| crystal | symmetry | system | theory | remark | result |
|---|---|---|---|---|---|
| beta-Ga2O3 | C2/m | N on O's site next to Zn on Ga's site, charge +3, spin 1/2, on the Ga site with 4 O at a mean 1.84 Å and the O site with 3 Ga at a mean 1.91 Å, about Cs symmetry, nucleus: N with 2 O at 1.36 Å, part of the defect and with the most spin | r2SCAN on HSE06 geometries | - | quadrupole coupling eQVzz/h of ¹⁴N 4.64 MHz; net spin on the atom (in its Voronoi cell) 0.639 electrons |
| intact Al–O bond near the interface between Al2O3 and 4H-SiC(0001) | - | 1.3 Å into the amorphous Al2O3 from interface 1, the Si face, (0001), of 4H-SiC against Al2O3, total charge 0, reaction: among the atoms of Al-O + HF, a step that breaks O-H and forms O-H | r2SCAN+rVV10 | one path at one site in one model; not checked against measurements | energy of the initial state relative to the neutral site alone and HF in the gas -1.12 eV; energy of the final state relative to the neutral site alone and HF in the gas -0.73 eV |
| perovskite BaZrO3 with 1 substitutional Mg_Zr and 1 V_O in 8 formula units | - | lowest arrangement found, stress-free, space group P4mm | r2SCAN+rVV10 | not checked against measurements; its symmetry isn't settled | largest displacement of O from its ideal site 0.18 Å |
| wurtzite GaN | P63mc | Ca on Ga's site next to Mg on Ga's site, charge 0, spin 1, about C1 symmetry, nucleus: Mg with 4 N at 2.00 to 2.09 Å, part of the defect, 2.09 Å from the atom with the most spin | r2SCAN on HSE06 geometries | the isotropic part lacks core polarization | isotropic ²⁵Mg hyperfine coupling a 2.00 MHz; axial ²⁵Mg hyperfine coupling b (A∥ = a + 2b) -0.18 MHz |
| monoclinic HfO2 | P21/c | C on O's site next to In on Hf's site, charge 0, spin 1/2, on the O site with 3 Hf at a mean 2.08 Å, about C1 symmetry, nucleus: Hf with 7 O at 2.04 to 2.26 Å, 3.02 Å from the atom with the most spin | DD-PBE0 on HSE06 geometries | the isotropic part lacks core polarization | isotropic ¹⁷⁷Hf hyperfine coupling a 29.4 MHz; axial ¹⁷⁷Hf hyperfine coupling b (A∥ = a + 2b) 1.98 MHz |
| the aqueous cleavage of the Ti-O bond of Ti(OH)3-OSi(OH)3 (a cluster model of a silicate of Ti) by HF | - | 3 further explicit waters, etchant at 1 mol/L, a path on which the metal first binds the new group | ωB97M-V/C-PCM//B3LYP-D4 | this method missed its lab check; the change with temperature is unreliable; the metal has fewer neighbors than in many solids, so may react far more easily than its film; the metal may hold too few waters; ωB97M-V's barriers on metals are below measured ones; forms with a further bridge, which can be much lower, were left out | log10 of the Eyring rate per bond in s⁻¹ (80 °C, 1 mol/L of etchant) 4.2 |
| C | Fd-3m, cubic | Mg-O pair (Mg(C)–O(C)), charge 0, spin 1, about Cs symmetry, nucleus: C with 4 C at 1.53 to 1.55 Å, 2.32 Å from the atom with the most spin, mean of 2 alike | PBEsol on HSE06 geometries | the ground state is unsure | isotropic ¹³C hyperfine coupling a 20.0 MHz; axial ¹³C hyperfine coupling b (A∥ = a + 2b) 2.57 MHz; net spin on the atom (in its Voronoi cell) 0.043 electrons |
| orthorhombic Sb2Se3 | Pnma, orthorhombic | B incorporated on the Se sublattice (B(Se)), on the 4c site with 5 Sb neighbours at a mean 3.00 Å | r2SCAN+rVV10 | - | distance from the B atom to its nearest neighbour, Se (charge -1) 2.03 Å; displacement of the B atom from the lattice site (charge -1) 2.75 Å; distance from the B atom to its nearest neighbour, Sb (charge -3) 2.27 Å; displacement of the B atom from the lattice site (charge -3) 0.47 Å |
| amorphous 2:1:3 indium-gallium-zinc oxide | - | O atom (bonded to 1 In and 2 Zn; 3.66 Å from the defect) at interstitial H (charge +1; as a hydroxyl; nearest metals Zn at 2.6 Å, Ga at 2.8 Å, In at 2.8 Å, In at 2.8 Å and Ga at 2.9 Å) | HSE06 on r2SCAN geometries | such values missed their lab check; a learned potential made the glass; includes a lasting rearrangement of the glass | quadrupole coupling C_Q of ¹⁷O 5.40 MHz |
| Ir(111), with a quarter layer of O in fcc hollows (2×2) | - | band of the symmetric Ir-O stretch of OH bonded to two Ir (one mode per cell) at the reacting site after the step Ru(EtCp)2 → C14H17Ru* + H* (Ru(EtCp)2 dissociates at a C-H bond of an ethyl's CH3), 1.0 nm² cell | r2SCAN+rVV10 | such values missed their lab check in r2SCAN+rVV10; the product may have lower forms | harmonic wavenumber 423 cm-1; harmonic wavenumber with D in place of H 416 cm-1 |
| low quartz (SiO2) | - | Zr-Na pair (Zr(Si)–Na(i)), charge 0, spin 1/2, about C1 symmetry, nucleus: Si with 4 O at 1.58 to 1.63 Å, 3.32 Å from the atom with the most spin | PBEsol on HSE06 geometries | this charge is never the stable one; the isotropic part lacks core polarization | isotropic ²⁹Si hyperfine coupling a -1.99 MHz; axial ²⁹Si hyperfine coupling b (A∥ = a + 2b) -0.63 MHz |
| an O vacancy near the interface of SiO2 on Si(110) | - | 2.4 Å into the amorphous SiO2 from interface 1, at a site bonded to 2 Si | DFT-r2SCAN | one site in one model; one charge is only metastable; the same calculation in HSE06 missed its lab check | transition level above valence band of Si (+1/0) -2.54 eV |
| isolated slab of 6 cation layers cleaved from bulk Fm-3m fluorite CeO2 parallel to (100) | - | with 1 × (O replaced by NH) on each face per 29 Å² cell | one-shot HSE06 on r2SCAN+rVV10 orbitals and geometries | not checked against measurements; sensitive to the arrangement of H | change in ionisation energy from the bare film (from the bulk band edge, mean of both faces) -0.71 eV |
| bulk BP (F-43m) in which 1.56% of the boron sites are occupied by silicon (impurity density 6.7×10²⁰ cm⁻³) | - | periodic array of neutral dopants, at the undoped r2SCAN lattice, no spin-orbit coupling | TASK on r2SCAN geometries | not checked against measurements | number of free electrons per dopant 1 |
| rupture of the Si–N linkage of the Si(NH2)2-NH moiety in a ring-shaped silicon nitride model cluster, Si(NH2)2NH(SiH2NH)3, by H3PO4 in water | - | 3 further explicit waters, etchant at 1 mol/L, associative path | LC-ωPBE-D3(BJ)/SMD//B3LYP-D4 | this method missed its lab check | Gibbs energy of the reactant complex relative to the separated reactants (25 °C) -21.0 kJ/mol; Gibbs energy of the first transition state relative to the separated reactants (Si-O forms, 25 °C) 11.7 kJ/mol; Gibbs energy of the first intermediate relative to the separated reactants (adduct, 25 °C) -41.4 kJ/mol; Gibbs energy of the second transition state relative to the separated reactants (H transfer, 25 °C) -43.9 kJ/mol; Gibbs energy of the second intermediate relative to the separated reactants (adduct, 25 °C) -50.4 kJ/mol; Gibbs energy of the third transition state relative to the separated reactants (Si-N breaks, 25 °C) -25.3 kJ/mol |
| aqueous oxidation of the Si-Si bond of SiH2(NH2)-SiH3 (a cluster model of silicon-rich nitride) by H2O2 | - | 3 further explicit waters, etchant at 1 mol/L, multistep oxidation | PBE0-D3(BJ)/SMD//B3LYP-D4 | this method missed its lab check | Gibbs energy of the reactant complex relative to the separated reactants (25 °C) 13.0 kJ/mol; Gibbs energy of the first intermediate relative to the separated reactants (with the bond whole, 25 °C) 46.4 kJ/mol; Gibbs energy of the second transition state relative to the separated reactants (Si-O forms and Si-O breaks, 25 °C) 58.3 kJ/mol; Gibbs energy of the second intermediate relative to the separated reactants (adduct, 25 °C) -16.2 kJ/mol; Gibbs energy of the third transition state relative to the separated reactants (2 Si-O bonds form, Si-Si breaks and O-O breaks, 25 °C) 35.3 kJ/mol; Gibbs energy of the product complex relative to the separated reactants (25 °C) -518.9 kJ/mol |
| single interstitial Ir atom in a-GeSe2 | - | charge +2, Fermi level at mid-gap, mean over cells' lowest sites | DD-PBE0 on r2SCAN geometries | not checked against measurements; a learned potential made the glass; the guest binds to a flaw of the glass in some cells | solution energy (against a free Ir atom) -6.19 eV |
| clean TiN(100) after substituting O for N at 2.8 nm⁻² | - | recoil ejection of TiO from the surface, kick along the outward normal to the group TiO as a whole with ligands that it shared with its neighbours, which has 3 Ti-N, 1 Ti-O and 4 O-Ti bonds to the surface and whose Ti lies 0.22 Å below the highest atom, 0.71 nm² cell at 0 K | DFT-r2SCAN | not checked against measurements | frozen-atom removal energy (to take neutral TiO far away with every atom frozen) 11.79 eV |
| the reaction NiCl2* → NiCl* + Cl* on Al/Ni-terminated NiAl(110) precovered with 7.5 Cl per nm² | - | 0.94 nm² cell | RPBE//rev-vdW-DF2 | this method puts whole depositions too far uphill; an adsorbed state may be short-lived | reaction energy (each species adsorbed separately) -1.01 eV |
| bare (111)-oriented gold surface | - | ordered monolayer of the sulfonic acid C6H6O3S (R-SO3H → RSO3* + ½ H2, R = phenyl), 3.92 molecules per nm², 2 per cell | BEEF-vdW on rev-vdW-DF2 geometries | not checked against measurements; without the herringbone reconstruction | reaction energy per molecule (from the uncoated surface and the gas, negative if favourable) -0.03 eV; work function of the uncoated surface 5.39 eV |
| amorphous HfO2 between TaN(001) electrodes with 4.8 more O per nm² | - | Hf atom (bonded to 6 O at 1.98 to 2.28 Å; bonded to the added O; 3.0 Å into the amorphous HfO2 from the electrode's outer plane) at interstitial O (1.9 Å into the amorphous HfO2 from the electrode's outer plane) in a stack | PBEsol ΔSCF on r2SCAN geometries | atoms' shifts narrowly missed their lab check; one small model of the interface; the stack has a lower, rebuilt form; includes a wider rearrangement of the stack; a final state screened by an electron from the metal, up to 1 eV under the poorly screened one; the oxide's binding energies are probably too high | difference of the Hf 4f binding energy from that of gaseous HfF4 (the solid's counted from the Fermi level, and the gas's from the vacuum level) -8.20 eV |
| R3m InGaZnO4 with 25% of the Zn atoms replaced by Pb (3.1×10²¹ cm⁻³) | - | crystal with Ga and Zn in separate layers, periodic array of neutral dopants, at the undoped r2SCAN lattice, site symmetry m, no spin-orbit coupling | LAK on r2SCAN geometries | not checked against measurements; the host is distorted throughout the cell | band velocity relative to the undoped band's (corrected for the array's band folding, conduction band, at the level that one electron per dopant would reach) 0.86; spectral weight kept by the unfolded band (conduction band, at the level that one electron per dopant would reach) 65 %; share of the band on Pb (conduction band, at the level that one electron per dopant would reach) 7.9 %; share of the band on the replaced atom before doping (conduction band, at the level that one electron per dopant would reach) 2.0 % |
| Si(100)(2×1) with H–Si–Si–H dimers after taking up 5.1 × 10¹⁴ HCl/cm² | - | recoil ejection of H from the surface, kick along the outward normal to the H atom, which has 1 H-Si bond to the surface and lies 1.55 Å below the highest atom, 1.18 nm² cell at 0 K | DFT-r2SCAN | - | length of its H-Si bond to the surface (before the kick) 1.48 Å; Bader charge of the kicked H (before the kick) -0.62 e |
| intermediate in the aqueous oxidation of the Si-H bond of SiH2(GeH3)-H (a cluster model of SiGe) by H2O2 with F⁻ | - | 3 further explicit waters, etchant at 1 mol/L, its parts already together, multistep oxidation; at this point: adduct | B3LYP-D4/C-PCM | - | Si-H distance (bond to the leaving group) 1.490 Å; Si-O distance (new bond) 1.912 Å; angle between the new bond and the bond to the leaving group 91 degrees |